{"compound": "KAs(010)/Si(111) interface, lattice match 3", "method": "r²SCAN+rVV10", "closest atomic contact across the interface [Å]": 2.39}
{"compound": "RbBr(110)/Si(110) interface, lattice match 3", "method": "r²SCAN+rVV10", "work of separation (WoS) [J m-2]": 0.318, "closest atomic contact across the interface [Å]": 2.40, "interfacial dipole [eV]": -2.33}
{"compound": "AlGaAs2(100) [zincblende (110)]/NaInS2(10-14) heterojunction", "method": "r²SCAN+rVV10 with HSE06 band edges", "barrier height for holes going from AlGaAs2 to NaInS2 [eV]": 2.34, "barrier height for electrons going from NaInS2 to AlGaAs2 [eV]": 1.29}
{"compound": "In(101)/NiAl(110) interface", "method": "r²SCAN+rVV10", "work of separation (WoS) [J m-2]": 1.76, "closest atomic contact across the interface [Å]": 2.63, "work function difference (In minus NiAl) [eV]": -0.847}
{"compound": "1L-Bi2Te3/1L-SiH", "method": "HSE06 with r²SCAN's spin-orbit shift", "calculated band gap Eg of SiH [eV]": 2.91}
{"compound": "AgScO2(0001)/AlInP2(100) [zincblende (110)] interface, lattice match 3", "method": "r²SCAN+rVV10", "work of separation (WoS) [J m-2]": 1.51, "closest atomic contact across the interface [Å]": 2.14, "interfacial dipole [eV]": -1.86}
{"compound": "ZrN(100)/single-layer WS2", "method": "r²SCAN+rVV10", "work per unit area to rigidly separate the interface [J m-2]": 1.03, "interfacial spacing [Å]": 2.90, "work function Φ of the contact [eV]": 2.19, "change in E_vac after adding the 2D layer [eV]": 1.90}
{"compound": "PrMg2(100) deposited on Cu2ZnSiTe4(001)", "method": "r²SCAN+rVV10 with HSE06 band edges", "remark": "this method failed a lab check: a barrier's change between two metals on one substrate; 4f levels left out", "n-type SBH [eV]": 0.216, "p-type SBH [eV]": 0.662}
{"compound": "Nb3Sn(110)/FeP2(010) interface", "method": "r²SCAN+rVV10", "remark": "this method failed a lab check: work of separation", "work of separation (WoS) [J m-2]": 4.56}
{"compound": "Na(110)/NiAs(10-10) interface", "method": "r²SCAN+rVV10", "work of separation (WoS) [J m-2]": 1.49, "closest atomic contact across the interface [Å]": 2.80, "work function difference (Na minus NiAs) [eV]": -2.14}
{"compound": "1L-GaS/1L-MoSe2", "method": "r²SCAN+rVV10", "Eb [meV/Å^2]": 14.7, "interlayer spacing [Å]": 3.51, "interfacial dipole [eV]": -0.0411}
{"compound": "tetragonal GeO2(110)/monoclinic Ga2O3(100) heterojunction", "method": "r²SCAN+rVV10 with HSE06 band edges", "barrier height for holes going from GeO2 to Ga2O3 [eV]": -2.18, "barrier height for electrons going from Ga2O3 to GeO2 [eV]": -2.60}
{"compound": "P63/mmc Be(0001) on P42/mnm SnO2(100)", "method": "r²SCAN+rVV10 with HSE06 band edges", "remark": "this method failed a lab check: a barrier's change between two metals on one substrate", "n-type SBH [eV]": -0.535, "p-type SBH [eV]": 3.39}
{"compound": "c-BN(100)/SrO(100) heterojunction", "method": "r²SCAN+rVV10 with HSE06 band edges", "barrier height for holes going from BN to SrO [eV]": 2.99, "barrier height for electrons going from SrO to BN [eV]": 4.00}
{"compound": "GaAs/AlAsP (68.75% P) interface, coherently strained to (110)-oriented GaAs", "method": "HSE06 + spin-orbit coupling", "barrier height for electrons going from GaAs to AlAs0.3125P0.6875 [eV]": -0.110, "barrier height for holes going from GaAs to AlAs0.3125P0.6875 [eV]": 0.791, "calculated band gap Eg of GaAs [eV]": 1.30, "calculated band gap Eg of AlAs0.3125P0.6875 [eV]": 1.99}
{"compound": "1T-TaSe2/single-layer WSe2", "method": "r²SCAN+rVV10 with HSE06 band edges", "remark": "this method failed a lab check: a barrier's change between two contacts, against spectra", "n-type SBH [eV]": 1.47, "p-type SBH [eV]": 0.281}
{"compound": "Ge/Si0.28125Ge0.71875 on Si0.03Ge0.97(001)", "method": "HSE06 + spin-orbit coupling", "barrier height for electrons going from Ge to Si0.28125Ge0.71875 [eV]": -0.108, "barrier height for holes going from Ge to Si0.28125Ge0.71875 [eV]": 0.185, "calculated band gap Eg of Ge [eV]": 0.715, "calculated band gap Eg of Si0.28125Ge0.71875 [eV]": 0.791}
{"compound": "AcH2(111)/Cs2ZrCl6(111) interface", "method": "r²SCAN+rVV10", "remark": "this method failed a lab check: work of separation", "work of separation (WoS) [J m-2]": 0.509}
{"compound": "Pca21 PtGeSe(010) on F-43m TiCoSb(110), fit 2", "method": "r²SCAN+rVV10 with HSE06 band edges", "barrier height for holes going from PtGeSe to TiCoSb [eV]": 0.107, "barrier height for electrons going from TiCoSb to PtGeSe [eV]": -0.396}
{"compound": "C2 Ca1 Cd1 O6", "space_group": "R-3", "method": "r²SCAN", "magnetic moment per atom [μB per atom]": 0.0}
{"compound": "Ba3P4(110)/hexagonal ZnS(10-10) [4H polytype] heterojunction", "method": "r²SCAN+rVV10 with HSE06 band edges", "barrier height for holes going from Ba3P4 to ZnS [eV]": 1.89, "barrier height for electrons going from ZnS to Ba3P4 [eV]": -0.484}
{"compound": "Fe3O4(110)/InP(110) interface", "method": "r²SCAN+rVV10", "closest atomic contact across the interface [Å]": 2.22, "interfacial dipole [eV]": 0.138}
{"compound": "P63/mmc Zr2InN(0001) on Cmcm TiSi2(001)", "method": "r²SCAN+rVV10", "work of separation (WoS) [J m-2]": 4.12, "closest atomic contact across the interface [Å]": 2.65, "work function difference (Zr2InN minus TiSi2) [eV]": 0.00201}
{"compound": "Pna21 CdP2(100) on Pnma GdGaO3(100)", "method": "r²SCAN+rVV10", "work of separation (WoS) [J m-2]": 1.05, "closest atomic contact across the interface [Å]": 2.27, "interfacial dipole [eV]": 0.306}
{"compound": "NiGe(001) deposited on MnTiO3(01-12)", "method": "r²SCAN+rVV10 with HSE06 band edges", "remark": "this method failed a lab check: a barrier's change between two metals on one substrate", "n-type SBH [eV]": 1.38, "p-type SBH [eV]": 1.97}
{"compound": "C3 Mn1 Y3", "space_group": "Cmcm", "method": "r²SCAN", "volumetric mass density [g/cm^3]": 5.32, "decomposition energy ΔEd (compound minus competing phases) [meV/atom]": 22, "E_coh per atom [eV/atom]": 5.90, "N(EF) [per eV per atom]": 0.36}
{"compound": "Rh(110)/YTaO4(001) interface, lattice match 2", "method": "r²SCAN+rVV10", "remark": "this method failed a lab check: work of separation", "work of separation (WoS) [J m-2]": 1.50}
{"compound": "Ca2YNbO6", "space_group": "P21/c", "method": "r²SCAN", "volumetric mass density [g/cm^3]": 4.55, "decomposition energy ΔEd (compound minus competing phases) [meV/atom]": 10, "E_coh per atom [eV/atom]": 6.57}
{"compound": "Ba2BiSbO6(11-20)/InP(110) interface", "method": "r²SCAN+rVV10", "work of separation (WoS) [J m-2]": 1.03, "closest atomic contact across the interface [Å]": 1.61, "interfacial dipole [eV]": -0.714}
{"compound": "SiGe(110)/PbTe(110) interface", "method": "r²SCAN+rVV10", "work of separation (WoS) [J m-2]": 1.01, "closest atomic contact across the interface [Å]": 2.58, "interfacial dipole [eV]": 0.618}
{"compound": "Ag(001) bonded to Al2O3(01−12) (corundum structure)", "method": "r²SCAN+rVV10 with HSE06 band edges", "n-type SBH [eV]": 3.85, "measured": "Ag on Al2O3: Schottky barrier for electrons 2.71 eV (film, 77 K, thermally grown AlOx, 2.5 nm, Fowler-Nordheim tunnelling onset)"}
{"compound": "Al(111)/SrGeO3(10-1) interface", "method": "r²SCAN+rVV10", "remark": "this method failed a lab check: work of separation", "work of separation (WoS) [J m-2]": 0.703}